{"formula": "amorphous In-Ga-O with In:Ga = 1:2", "case": "Ga atom (bonded to 5 O; 3.31 Å from the defect) at an O vacancy holding one H (charge +1; as H on metal; the missing O was bonded to 1 In and 3 Ga; nearest metals Ga at 2.1 Å, Ga at 2.1 Å, In at 2.2 Å, Ga at 2.4 Å and Ga at 3.2 Å)", "xc": "HSE06 on r2SCAN geometries", "remark": "such values missed their lab check; a learned potential made the glass; the sign means little, as η is near 1", "⁷¹Ga NMR quadrupolar coupling parameter C_Q [MHz]": 15.8}
{"formula": "gas-phase reaction [FeBr2]2 → 2 FeBr2", "xc": "ωB97M(2)//PBE0-D3(BJ)", "remark": "a ground state's spin is unsure", "298 K dissociation enthalpy [kJ/mol]": 152.6}
{"formula": "the gas-phase reaction BH2(OtBu) → BH + tBuOH", "xc": "PBE0-D3(BJ)", "remark": "not checked against measurements; the saddle lies below the separated products", "Δ‡H at 298 K (one step) [kJ/mol]": 440.2, "entropy of activation at 298 K and 1 bar (one step) [J/(mol K)]": 14}
{"formula": "planar-constrained hexagonal h-AlN with 8.33% of the cations replaced by Gd", "case": "clamped to the wurtzite phase's (0001) plane at -2% biaxial strain, one quasi-random Al44Gd4N48 cell", "xc": "DFT-PBEsol", "remark": "the same calculation in HSE06 missed its lab check; 4f levels left out", "calculated VBM–CBM gap (counting any defect levels) [eV]": 2.6}
{"formula": "gas-phase reaction LaCp2(SiMe3) → LaCp2 + SiMe3", "xc": "r2SCAN-D4//PBE0-D3(BJ)", "remark": "not checked against measurements", "BDE at 298 K [kJ/mol]": 202.9}
{"formula": "wz-AlN:Mg,Si with 4.17% Mg and 4.17% Si as percentages of all cation sites", "case": "stress-free, one quasi-random Al44Mg2Si2N48 cell", "xc": "DFT (LDA)", "remark": "the same calculation in r2SCAN+rVV10 missed its lab check", "thickness-mode electromechanical coupling coefficient kt² [%]": 7.9}
{"formula": "free-standing (-101) slab of monoclinic (P21/c) ZrO2 with 8 cation layers", "case": "with 1 HF taken up on each face per 35 Å² cell", "xc": "r2SCAN on r2SCAN+rVV10 geometries", "remark": "not checked against measurements; sensitive to the arrangement of H", "abs. face-to-face vacuum-level offset [eV]": 0.00}
{"formula": "Ge", "sg": "Fd-3m", "case": "As on Ge's site at the extrinsic stacking fault on (111), charge +1", "xc": "r2SCAN (VASP)", "remark": "not checked against measurements", "segregation energy at the site closest to the fault plane (negative = bound) [eV]": -0.009, "ΔE_seg (most favorable site near the fault, negative = segregation favored) [eV]": -0.031}